We ran r2SCAN+rVV10 on TaNiCu4 (F-43m) and found that its formation energy per atom is 0.04 eV atom⁻¹.